Q: What does HSE06 with spin-orbit coupling where it matters, at 300 K give for ordered Sn₀.₁₂₅Ge₀.₈₇₅Te in No. 160?
A: The density-of-states mass of the holes in HSE06 is 0.33 mₑ.

Q: What does HSE06 with spin-orbit coupling where it matters, at 300 K give for SrCd₂P₂ in No. 164?
A: The density-of-states mass of the holes in HSE06 is 0.51 mₑ.

Q: What does HSE06 with spin-orbit coupling where it matters, at 300 K give for Tl₂MgSnSe₄ in No. 121?
A: The density-of-states mass of the holes in HSE06 is 0.66 mₑ.

Task: estimate the HSE06 with spin-orbit coupling where it matters, at 300 K result for YAgTe2 in P-421m.
Answer: density-of-states mass of the holes in HSE06 0.36 mₑ

Q: What does HSE06 with spin-orbit coupling where it matters, at 300 K give for LaCuSe₂ in No. 14?
A: The density-of-states mass of the holes in HSE06 is 0.47 mₑ.

Q: What does HSE06 with spin-orbit coupling where it matters, at 300 K give for IrSb₂ in No. 14?
A: The density-of-states mass of the holes in HSE06 is 0.87 mₑ.

Task: estimate the HSE06 with spin-orbit coupling where it matters, at 300 K result for zinc-blende boron phosphide in No. 216.
Answer: density-of-states mass of the holes in HSE06 0.91 mₑ

Q: What does HSE06 with spin-orbit coupling where it matters, at 300 K give for Ag2BeSnS4 in I-4?
A: The density-of-states mass of the holes in HSE06 is 1.75 mₑ.

Q: What does HSE06 with spin-orbit coupling where it matters, at 300 K give for RuPS in P21/c?
A: The density-of-states mass of the holes in HSE06 is 1.39 mₑ.

Task: estimate the HSE06 with spin-orbit coupling where it matters, at 300 K result for AgCdAlTe₃ in No. 20 (carriers: holes).
Answer: density-of-states mass of the holes in HSE06 0.54 mₑ

Task: estimate the HSE06 with spin-orbit coupling where it matters, at 300 K result for ordered In₀.₅Al₀.₅Sb in No. 115.
Answer: density-of-states mass of the holes in HSE06 0.23 mₑ

Q: What does HSE06 with spin-orbit coupling where it matters, at 300 K give for AgCuHgGeS₄ in No. 82 (carriers: holes)?
A: The density-of-states mass of the holes in HSE06 is 1.50 mₑ.

Task: estimate the HSE06 with spin-orbit coupling where it matters, at 300 K result for Ag2HgSnTe2S2 in C2.
Answer: density-of-states mass of the holes in HSE06 0.48 mₑ

Q: What does HSE06 with spin-orbit coupling where it matters, at 300 K give for HgGa₄Sb₄Te in No. 160?
A: The density-of-states mass of the holes in HSE06 is 0.22 mₑ.

Q: What does HSE06 with spin-orbit coupling where it matters, at 300 K give for In₂SnTe in No. 122?
A: The density-of-states mass of the holes in HSE06 is 0.66 mₑ.

Task: estimate the HSE06 with spin-orbit coupling where it matters, at 300 K result for ordered Mg₀.₂Cd₀.₈Te in No. 119.
Answer: density-of-states mass of the holes in HSE06 0.73 mₑ

Q: What does HSE06 with spin-orbit coupling where it matters, at 300 K give for BiCu3Te3 in R-3?
A: The density-of-states mass of the holes in HSE06 is 0.29 mₑ.

Q: What does HSE06 with spin-orbit coupling where it matters, at 300 K give for ZnIn₂SnO₆ in No. 146?
A: The density-of-states mass of the holes in HSE06 is 12.08 mₑ.

Task: estimate the HSE06 with spin-orbit coupling where it matters, at 300 K result for CdAl₄Sb₄S in No. 160.
Answer: density-of-states mass of the holes in HSE06 0.43 mₑ

Task: estimate the HSE06 with spin-orbit coupling where it matters, at 300 K result for Cd₂PCl₂ in No. 14.
Answer: density-of-states mass of the holes in HSE06 1.19 mₑ

Task: estimate the HSE06 with spin-orbit coupling where it matters, at 300 K result for wurtz-stannite Cu₂MgSiS₄.
Answer: density-of-states mass of the holes in HSE06 1.32 mₑ

Task: estimate the HSE06 with spin-orbit coupling where it matters, at 300 K result for HfZr₂N₄ in No. 62 (carriers: holes).
Answer: density-of-states mass of the holes in HSE06 1.26 mₑ

Task: estimate the HSE06 with spin-orbit coupling where it matters, at 300 K result for Tl₂Hg₃Te₄ in No. 15.
Answer: density-of-states mass of the holes in HSE06 0.43 mₑ

Q: What does HSE06 with spin-orbit coupling where it matters, at 300 K give for Ag₂ZnGeTeS₃ in No. 8?
A: The density-of-states mass of the holes in HSE06 is 2.85 mₑ.

Task: estimate the HSE06 with spin-orbit coupling where it matters, at 300 K result for Tb2Se3 in Pnma (remark: without spin-orbit coupling).
Answer: density-of-states mass of the holes in HSE06 0.66 mₑ

Q: What does HSE06 with spin-orbit coupling where it matters, at 300 K give for Ag₂HgGeTeS₃ in No. 8?
A: The density-of-states mass of the holes in HSE06 is 1.65 mₑ.

Q: What does HSE06 with spin-orbit coupling where it matters, at 300 K give for Hg₃BeSe₄ in No. 121?
A: The density-of-states mass of the holes in HSE06 is 0.46 mₑ.

Q: What does HSE06 with spin-orbit coupling where it matters, at 300 K give for BeGeP2 in I-42d?
A: The density-of-states mass of the holes in HSE06 is 0.63 mₑ.

Task: estimate the HSE06 with spin-orbit coupling where it matters, at 300 K result for HgAu₂SnSeS₃ in No. 8.
Answer: density-of-states mass of the holes in HSE06 1.12 mₑ

Q: What does HSE06 with spin-orbit coupling where it matters, at 300 K give for HgCd2Te3 in Cc?
A: The density-of-states mass of the holes in HSE06 is 0.70 mₑ.

Task: estimate the HSE06 with spin-orbit coupling where it matters, at 300 K result for OsSbS in No. 14.
Answer: density-of-states mass of the holes in HSE06 2.20 mₑ

Task: estimate the HSE06 with spin-orbit coupling where it matters, at 300 K result for ordered CuGa₀.₅Al₀.₅Se₂ in No. 82.
Answer: density-of-states mass of the holes in HSE06 0.67 mₑ